* triclinic NiRu₃W₂ (No. 1): r2SCAN+rVV10 density of states within about 0.4 eV of the Fermi level 1.006 states/eV per atom
* SrRh2SiGe (Cmme), Sb substituting for Si, 1 in 6: OFR2 density of states within about 0.4 eV of the Fermi level 0.548 states/eV per atom
* tetragonal Ca₄Cu (No. 114), copper-site zinc, 25% Zn-doped: r2SCAN density of states within about 0.4 eV of the Fermi level 0.875 states/eV per atom
* rhombohedral Ir₃Sc₂Sn₂ (No. 160), neutral vacancy on the iridium sublattice (site 3 of 3), 28-atom host supercell: MS2 density of states within about 0.4 eV of the Fermi level 0.430 states/eV per atom
* tetragonal Pt₄Si (No. 129): PBEsol density of states within about 0.4 eV of the Fermi level 0.642 states/eV per atom
* tetragonal ZnGeAs₂ (zinc germanium diarsenide) (No. 115), germanium-site indium, 1 in every 8 substituted: HSE12 (remark: doubtful) density of states within about 0.4 eV of the Fermi level 0.177 states/eV per atom
* tetragonal Ag₂AlInPd₂Zr₂ (No. 115), neutral aluminum-on-zirconium antisite defect (14-fold site), 32-atom host supercell: r2SCAN+SOC density of states within about 0.4 eV of the Fermi level 0.428 states/eV per atom
* cubic Ca₄Ir (No. 221): vdW-DF2 density of states within about 0.4 eV of the Fermi level 0.685 states/eV per atom
* trigonal AuInSb (No. 156), neutral vacancy on the gold sublattice, 27-atom host supercell: HSEsol density of states within about 0.4 eV of the Fermi level 0.436 states/eV per atom
* trigonal GeTi₂ (No. 157), germanium-site zinc (site 1 of 2), 1 in every 9 substituted: r2SCAN+SOC density of states within about 0.4 eV of the Fermi level 0.721 states/eV per atom
* trigonal Al₆Au₃Co (No. 156): PBEsol density of states within about 0.4 eV of the Fermi level 0.245 states/eV per atom
* orthorhombic GeMo₂Nb₄Si₃ (No. 38): r2SCAN density of states within about 0.4 eV of the Fermi level 0.582 states/eV per atom, shear modulus (Hill average) 123.7 GPa, Young's modulus (Hill average) 310.4 GPa, energy of mixing from Nb2MoSi2 and Nb2MoGe2 in the P4/mbm structure 0.519 meV/atom, Poisson's ratio (Hill average) 0.255, longitudinal speed of sound in a polycrystal 6.991 km/s
* Ti3Ru (P4/mmm), Ta substituting for Ti (14-fold site), 1 in 24: r2SCAN+SOC density of states within about 0.4 eV of the Fermi level 1.078 states/eV per atom
* orthorhombic Ca₂GaInNP (No. 44): HSE06 density of states within about 0.4 eV of the Fermi level 0.143 states/eV per atom
* IrRh4 (R-3m), Pd substituting for Rh (next to 3 Ir and 9 Rh), 1 in 28: PBEsol density of states within about 0.4 eV of the Fermi level 1.267 states/eV per atom
* YAlSi (I41md): HISS density of states within about 0.4 eV of the Fermi level 0.158 states/eV per atom
* PtAu4Ag (Cmc21): r2SCAN density of states within about 0.4 eV of the Fermi level 0.323 states/eV per atom
* YB2C (Pbam): PBEsol density of states within about 0.4 eV of the Fermi level 0.207 states/eV per atom
* tetragonal Au₃GeMg₄ (No. 123): r2SCAN (remark: doubtful) density of states within about 0.4 eV of the Fermi level 0.257 states/eV per atom
* BaPtBiO6 (P312), neutral Pt interstitial, 27-atom cell: OFR2 density of states within about 0.4 eV of the Fermi level 0.293 states/eV per atom
* monoclinic Cu₂GeHgSe₂Te₂ (No. 5), mercury-site cadmium, 1 in every 4 substituted: HSE06 density of states within about 0.4 eV of the Fermi level 0.019 states/eV per atom
* tetragonal Ag₃Al₆TaTi₂ (No. 107), neutral titanium-on-tantalum antisite defect, 48-atom host supercell: HSE06 density of states within about 0.4 eV of the Fermi level 0.449 states/eV per atom
* rhombohedral Ge₄Si₉Sn (No. 160): HISS density of states within about 0.4 eV of the Fermi level 0.031 states/eV per atom
* TiCuAl (I4mm): HSE06 density of states within about 0.4 eV of the Fermi level 0.477 states/eV per atom